Calculated properties

* tetragonal Co2NiSn in P4/mmm: PBEsol density of states within about 0.2 eV of the Fermi level 1.317 states/eV per atom, mean Fermi velocity 1.571 10⁵ m/s, spin polarisation near the Fermi level -77.92 %, largest spin moment on one atom 1.013 μB, magnetocrystalline anisotropy (positive for an easy axis) -0.099 meV/atom, magnetocrystalline anisotropy per volume (positive for an easy axis) -1.274 MJ/m³
* orthorhombic GdCu2 in Imma, biaxial ε_∥ = -1.5%, (001) plane: HSE06 density of states within about 0.2 eV of the Fermi level 0.517 states/eV per atom, spin polarisation near the Fermi level -0.77 %, largest spin moment on one atom 7.195 μB